Simulation summary

## Hf3NbN4 (R-3m, no. 166), (11-20)-oriented surface, 7.9 Å film
r2SCAN+rVV10 results
surface formation energy: 3.09 J/m^2

## MoPt3Pd3 (P63/m, no. 176), (0001)-oriented surface, 4.5 Å film
r2SCAN+rVV10 results
surface formation energy: 2.20 J/m^2

## FeCo3Pd2 (P3m1, no. 156), (11-20)-oriented surface, 5.2 Å film
r2SCAN results
surface formation energy: 1.91 J/m^2

## WInO4 (Cmmm, no. 65), (010)-oriented surface, 3.5 Å film
HSEsol results
remark: doubtful: it includes the strain energy of another functional's geometry
surface formation energy: 0.89 J/m^2

## ThAsS (P4/nmm, no. 129), (100)-oriented surface, 4.0 Å film
PBEsol results
surface formation energy: 1.04 J/m^2

## NaSnF2Br (P21/m, no. 11), (001)-oriented surface, 7.7 Å film
PBEsol results
surface formation energy: 0.21 J/m^2

## Ti3GaAl2 (C2/m, no. 12), (100)-oriented surface, 16.9 Å film
PBEsol results
surface formation energy: 2.27 J/m^2

## RbGeVCl6 (P312), (11-20) surface, 13.0 Å film
LDA results
remark: doubtful: it includes the strain energy of another functional's geometry
surface formation energy: 0.32 J/m^2

## WMoSiGe3 (Cm, no. 8), (010)-oriented surface, 4.9 Å film
PBEsol results
surface formation energy: 2.18 J/m^2

## tetragonal YSF, (100)-oriented surface, 20.5 Å film
r2SCAN results
surface formation energy: 0.90 J/m^2

## Y3Au2Ga (P4/mmm, no. 123), (110)-oriented surface, 5.0 Å film
r2SCAN+SOC results
remark: doubtful: it includes the strain energy of another functional's geometry
surface formation energy: 1.11 J/m^2

## CaY2As2 (P4/mbm, no. 127), (100)-oriented surface, 11.6 Å film
r2SCAN results
surface formation energy: 1.40 J/m^2

## SrAu2AgZn2 (P-3m1), (11-20) surface, 8.9 Å film
SevenNet-l3i5 (machine-learned potential) results
surface formation energy: 0.58 J/m^2

## HfMoN (P4/nmm), (101) surface, 8.8 Å film
optB88-vdW results
remark: doubtful: it includes the strain energy of another functional's geometry
surface formation energy: 3.47 J/m^2

## Rb2CdF4 (I4/mmm), (001) surface, 6.9 Å film
r2SCAN+rVV10 results
surface formation energy: 0.28 J/m^2

## CaRu2O6 (P-31m, no. 162), (11-20)-oriented surface, 10.4 Å film
PBEsol results
surface formation energy: 0.96 J/m^2